According to r2SCAN with independent particles and G0W0's gap, at 589 nm, monoclinic Ta$_2$ThO$_7$ (space group C2/m) (gap: G0W0, wavelength: 589, thickness: 500) has a refractive index at 589 nm, if that lies below the direct gap of 2.155 and a birefringence at 589 nm, if that lies below the direct gap of 0.103.

According to r2SCAN+rVV10, the orthorhombic GaIn$_2$Na(013) surface (space group Pnma) has a surface energy of 0.63 J/m2.

According to r2SCAN+rVV10, orthorhombic BeHg$_2$Te$_3$ (space group Cmc2$_1$) has a lattice thermal conductivity in its best direction at 300 K by the Boltzmann equation in r2SCAN of 0.78 W/(m K) and a rise in the lattice thermal conductivity in r2SCAN with dispersion forces at 300 K with one isotope of each element of 0.2 %.

At the DD-r2SCANH with spin-orbit coupling level, Ag2AlBS4 (space group I-4) shows a calculated band gap of 3.69 eV.